DFT results

Crystal & Space group & Case & Theory & Result \\
\hline
infinite-layer CuCaO2 & - & - & DFT (LDA) & average DOS within approximately ±0.2 eV of the Fermi level 0.172 states/eV per atom; mean magnitude of the group velocity on the Fermi surface 6.759 10⁵ m/s \\
tetragonal WV2 & I4/mmm, #139 & - & HISS & average DOS within approximately ±0.2 eV of the Fermi level 0.943 states/eV per atom; mean magnitude of the group velocity on the Fermi surface 5.171 10⁵ m/s; elastic stiffness c11 286.4 GPa; elastic stiffness c12 230.8 GPa; elastic stiffness c13 243.6 GPa; elastic stiffness c33 296.1 GPa \\
orthorhombic Zn2Ca2Sr & Cmmm, #65 & - & SOGGA & average DOS within approximately ±0.2 eV of the Fermi level 0.896 states/eV per atom \\
monoclinic WMoTi4C4 & Pm, #6 & (001) plane strained biaxially by +0.75% & DFT-HSE06 & average DOS within approximately ±0.2 eV of the Fermi level 0.207 states/eV per atom; E_strain 2.230 meV/atom; average in-plane normal stress (+ tensile, − compressive) 4.006 GPa \\
TiRuAu2 & P4/mmm & - & DFT-PBEsol & average DOS within approximately ±0.2 eV of the Fermi level 0.418 states/eV per atom; mean magnitude of the group velocity on the Fermi surface 2.295 10⁵ m/s; Drude plasma energy ħω_p averaged over directions 2.329 eV; ab-plane unscreened plasma frequency 2.051 eV; ωp ∥ c 2.802 eV; direction-averaged resistivity scaling figure of merit (ρ0λ) 43.05 10⁻¹⁶ Ω m² \\
tetragonal AgIr2Cd3 & P4/mmm, #123 & - & DFT (LDA) & average DOS within approximately ±0.2 eV of the Fermi level 0.369 states/eV per atom \\
trigonal Mo2SSe2Te & P3m1, #156 & in the Hf2SSe2Te lattice & DFT-r2SCAN & average DOS within approximately ±0.2 eV of the Fermi level 0.666 states/eV per atom; spin polarization ratio near the Fermi energy 98.16 %; maximum local spin moment 2.121 μB \\
orthorhombic HfTa3C4 & Pmmm, #47 & in the Ta3TiC4 lattice & DFT-PBEsol & average DOS within approximately ±0.2 eV of the Fermi level 0.305 states/eV per atom \\
tetragonal Sn2AuCu2Ag & I4mm, #107 & +5.4% shear deformation between [110] and [001] & HISS+SOC & average DOS within approximately ±0.2 eV of the Fermi level 0.260 states/eV per atom \\
Y3LiAl3Ge2 & P-62m & - & DFT-HSE06 & average DOS within approximately ±0.2 eV of the Fermi level 0.323 states/eV per atom \\
tetragonal Sc2BaAs2 & I4/mmm, #139 & - & r²SCAN+SOC & average DOS within approximately ±0.2 eV of the Fermi level 0.948 states/eV per atom \\
V2Ni & Fmmm & - & DFT-HSE06 & average DOS within approximately ±0.2 eV of the Fermi level 0.671 states/eV per atom; mean magnitude of the group velocity on the Fermi surface 4.538 10⁵ m/s \\
tetragonal Al3Ru4Mo & P4/mmm, #123 & - & PBEsol+SOC & average DOS within approximately ±0.2 eV of the Fermi level 0.417 states/eV per atom \\
Pb2Si & P3m1 & - & DFT-HSE06 & average DOS within approximately ±0.2 eV of the Fermi level 0.147 states/eV per atom \\
orthorhombic Ga2Ir & Immm, #71 & - & rev-vdW-DF2 & average DOS within approximately ±0.2 eV of the Fermi level 0.261 states/eV per atom; mean magnitude of the group velocity on the Fermi surface 6.636 10⁵ m/s; Drude plasma energy ħω_p averaged over directions 4.952 eV; direction-averaged resistivity scaling figure of merit (ρ0λ) 15.77 10⁻¹⁶ Ω m² \\
tetragonal ordered Sn0.5Ge0.5N & I-42d, #122 & in the ZnGeN2 lattice & BEEF-vdW & average DOS within approximately ±0.2 eV of the Fermi level 0.266 states/eV per atom \\